Simulation summary

We ran PBEsol on neutral v_Al in trigonal AlNbCN (P3m1) (36-atom cell) and found that its density of states within about 0.4 eV of the Fermi level is 0.368 states/eV per atom.
When Sn_As in CsCl-type uranium arsenide (1 in 16) is calculated with r2SCAN (remark: doubtful: it includes the strain energy of another functional's geometry), the substitution energy is 2.3 eV.
When neutral Al_As (site 1 of 4) in orthorhombic Ga2Al5BAs8 (Fmm2) (32-atom cell) is calculated with HSE06, the calculated widest gap near the Fermi level is 0.690 eV and the calculated gap between filled and empty levels is 0.000 eV.
When the (100) surface of Pd8InAl2 (C2/m) (19.3 Å film) is calculated with r2SCAN, the calculated band gap is 0.0 eV.